Calculated properties

[PET-OMat-S+D3(BJ) (machine-learned potential)] SiSbSe3 (space group R-3): bulk modulus = 31 GPa
[MACE-MPA-0 (machine-learned potential)] Sr2MnO3F (space group P4/nmm) (remark: not the ground state): c44 = 33.65 GPa, Poisson's ratio ν_H in the Hill approximation = 0.303, longitudinal sound speed in the polycrystalline material = 5.522 km/s, transverse acoustic velocity v_T in polycrystalline form = 2.933 km/s, Debye temperature from elastic wave velocities = 399.9 K
[SOGGA] Mg3Ir2PdIn3, (10-10) thin film, thickness: approx. 13 Å, indexing: ordered cell, substitution: Hg for outermost In: calculated band gap = 0.0 eV
[PET-OMat-S (machine-learned potential)] D03 Fe3Ga (space group Fm-3m), Ru substituting for Fe (next to 8 Fe), 1 in 24: substitution energy = 0.7 eV
[r2SCAN] La2PtSi (space group P21/m): cell volume per atom = 26 Å³ per atom
[PBEsol+SOC] Li4UO5 (space group I4/m), (110) facet, film thickness 9.5 Å: E_vac − E_CBM = 3.4 eV
[r2SCAN] GaAl2N2P (space group P1), neutral phosphorus vacancy (V(P)) (next to 3 Al and 1 Ga), supercell size: 24 atoms: mean outward displacement of first-shell atoms from the defect site = -0.210 Å, maximum host-atom displacement Δr_max = 0.308 Å
[HSE06] Mg3Cd3Se5Te (space group P3m1), arsenic on the selenium site (As(Se)) (site 5 of 5), site fraction 1/20: calculated largest energy gap near the Fermi level = 1.179 eV, calculated energy of the lowest unoccupied state relative to the highest occupied state = 0.000 eV, maximum local spin moment = 0.372 Bohr magnetons
[HISS] Mn2Rh6B (space group Fm-3m): electronic DOS in a window of about ±0.4 eV centered on the Fermi energy = 0.501 states/eV per atom, near-E_F spin polarization = -3.91 %, maximum local spin moment = 4.467 Bohr magnetons
[r2SCAN] HfNb2CN2 (space group I4mm), (110) surface, 8.9 Å film: electronic DOS in a window of about ±0.2 eV centered on the Fermi energy = 0.322 states/eV per atom
[HSE06] MnGa2O4 (space group C2/m), (010) facet, film thickness 6.0 Å (remark: not the ground state): VBM depth below vacuum = 5.8 eV
[LDA] NiCo3Al2 (space group P4/mmm): net magnetization = 0.4 μ_B/atom
[HSE06] Ca3Mg3In2 (space group P-62m), neutral indium vacancy (V(In)), supercell size: 24 atoms: electronic DOS in a window of about ±0.4 eV centered on the Fermi energy = 0.546 states/eV per atom
[MS-B86bl] Cs3CoH6 (space group Fm-3m): effective mass of electrons = 0.61 m_0
[r2SCAN] Cs2ZrBr5I (space group I4mm), neutral iodine vacancy (V(I)), supercell size: 36 atoms: mean outward displacement of first-shell atoms from the defect site = 0.331 Å, maximum host-atom displacement Δr_max = 0.331 Å
[r2SCAN] FeRh4AuGa2 (space group P4/mmm), neutral Fe-on-Ga antisite (next to 4 Fe and 8 Rh), 32-atom cell (remark: doubtful: it relaxed to a cell whose proportions differ from the given one's by over 8%): electronic DOS in a window of about ±0.4 eV centered on the Fermi energy = 0.477 states/eV per atom, near-E_F spin polarization = -31.71 %, total spin moment m_s of the cell = 24.96 Bohr magnetons, maximum local spin moment = 3.454 Bohr magnetons
[r2SCAN+rVV10+SOC] Li2ThBr6 (space group P-31m), ultrathin sheet, 1L: ΔH_f = -2.0 eV atom⁻¹
[PBEsol] Si (space group P21/m), (110) surface, 9.7 Å film, hydrogen-capped: VBM depth below vacuum = 4.7 eV
[HSE06] LiPoO2Br (space group P21/m): calculated smallest direct gap = 4.470 eV
[r2SCAN] Cs2Bi2O5 (space group P1): ΔH_f = -1.3 eV atom⁻¹
[r2SCAN+D3(BJ)-ATM] BaC2 (space group C2/c), yttrium on the barium site (Y(Ba)), site fraction 1/8: substitution energy = -0.4 eV
[HSE06] Ag4HgGe2S7 (space group Cc), calcium on the silver site (Ca(Ag)) (site 4 of 4), site fraction 1/8: calculated largest energy gap near the Fermi level = 1.480 eV, calculated energy of the lowest unoccupied state relative to the highest occupied state = 0.000 eV
[HSE06] Sr2Sc2Bi2S (space group I4/mmm): electronic DOS in a window of about ±0.4 eV centered on the Fermi energy = 0.832 states/eV per atom
[PBEsol] CrPd12Sn3 (space group P4/mmm), neutral antisite tin on the palladium sublattice (Sn(Pd)) (site 3 of 5), supercell size: 32 atoms: electronic DOS in a window of about ±0.4 eV centered on the Fermi energy = 0.602 states/eV per atom, near-E_F spin polarization = 37.96 %, total spin moment m_s of the cell = 6.676 Bohr magnetons, maximum local spin moment = 3.072 Bohr magnetons
[PBEsol] ordered BaMg2Sn1.5Ge0.5 (space group C222): electronic DOS in a window of about ±0.4 eV centered on the Fermi energy = 0.279 states/eV per atom
[PBEsol] PdNi2Au3Sn6 (space group P-3m1), (10-10) surface, 7.1 Å film: electronic DOS in a window of about ±0.2 eV centered on the Fermi energy = 0.541 states/eV per atom
[PBEsol] TiMo8 (space group I4/mmm): c33 = 464.6 GPa, c44 = 96.39 GPa, Poisson's ratio ν_H in the Hill approximation = 0.307, longitudinal sound speed in the polycrystalline material = 6.473 km/s, transverse acoustic velocity v_T in polycrystalline form = 3.418 km/s, Debye temperature from elastic wave velocities = 458.2 K
[MACE-MPA-0 (machine-learned potential)] MgAuF5 (space group P-1), neutral antisite gold on the magnesium sublattice (Au(Mg)), 28-atom supercell, elemental reference states: E_f = 8.3 eV
[LDA] Ta3V (space group Fm-3m), (110) facet, film thickness 4.5 Å: γ_surf = 2.9 J/m2
[PBEsol+DMFT] Hf2VSnSe8 (space group P2/m), sheet, 1 layer (remark: not the ground state): maximum long-time d-shell magnetic moment in the paramagnetic phase = 1.224 Bohr magnetons, largest unscreened (instantaneous) d-shell local moment = 2.003 Bohr magnetons, ratio of the quasiparticle effective mass to the band mass = 1.976
[HSE06] ZrNbGa (space group P4/nmm), neutral Nb vacancy, 24-atom cell, from the pure elements (remark: doubtful: it includes the strain energy of another functional's geometry): E_f = 2.7 eV
[HISS] Pt9Zn2Sn (space group P4/mmm), Au substituting for Pt (site 1 of 4), 1 in 18: electronic DOS in a window of about ±0.4 eV centered on the Fermi energy = 0.453 states/eV per atom